Simulation summary

Mo4Se5Te3 (space group P3m1)
functional: r2SCAN+rVV10+SOC
remark: doubtful
hole effective mass mh* harmonically averaged over directions: 1.282 m_e

ZrSn2SiO6 (space group R3)
functional: r2SCAN+rVV10
hole effective mass mh* harmonically averaged over directions: 0.481 m_e

NaLiCa2SbP (space group Pm)
functional: r²SCAN
remark: doubtful
hole effective mass mh* harmonically averaged over directions: 1.310 m_e

CuGaTeSe (space group Cc)
functional: DFT-LDA
remark: doubtful: the gap is so narrow that the bands may be inverted
hole effective mass mh* harmonically averaged over directions: 0.095 m_e

InKS2 (space group R3m)
functional: SCAN
remark: doubtful
hole effective mass mh* harmonically averaged over directions: 0.834 m_e

BiYLi2Te4 (space group P2/m)
functional: optB88-vdW
hole effective mass mh* harmonically averaged over directions: 0.278 m_e

AuCaBaP (space group F-43m)
functional: TM
hole effective mass mh* harmonically averaged over directions: 0.274 m_e

TiAg3LiSe4 (space group P-43m)
functional: LDA+U
hole effective mass mh* harmonically averaged over directions: 0.513 m_e
G_VRH: 13.59 GPa
isotropic Young's modulus in the Voigt–Reuss–Hill (VRH) scheme: 36.50 GPa
stiffness matrix element C11: 63.92 GPa
stiffness matrix element C12: 26.13 GPa

TiSi2C3 (space group P3m1)
functional: GGA-PBEsol
hole effective mass mh* harmonically averaged over directions: 0.747 m_e
G_VRH: 80.62 GPa
isotropic Young's modulus in the Voigt–Reuss–Hill (VRH) scheme: 213.2 GPa
stiffness matrix element C11: 390.9 GPa
stiffness matrix element C12: 113.1 GPa

SnCaSr2Se4 (space group P2/m)
functional: r²SCAN
hole effective mass mh* harmonically averaged over directions: 0.593 m_e
highest Γ-point phonon frequency of the simulation cell: 200.0 cm^-1

GaAlSb2O8 (space group P2)
functional: r2SCAN+D3(BJ)
remark: doubtful
hole effective mass mh* harmonically averaged over directions: 4.082 m_e

VCuAuAgTe4 (space group P222)
functional: HISS
remark: doubtful
hole effective mass mh* harmonically averaged over directions: 0.437 m_e

AlCdPSe (space group R3m)
functional: TASK
hole effective mass mh* harmonically averaged over directions: 0.404 m_e

SnGeS4 (space group I-4)
functional: r²SCAN
remark: doubtful
hole effective mass mh* harmonically averaged over directions: 0.672 m_e

CrIn2SbO8 (space group Cmmm)
functional: r²SCAN
hole effective mass mh* harmonically averaged over directions: 1.822 m_e
maximum site-projected spin moment: 1.077 μ_B

Zn2Ga3AlO8 (space group R-3m)
functional: WC
hole effective mass mh* harmonically averaged over directions: 1.841 m_e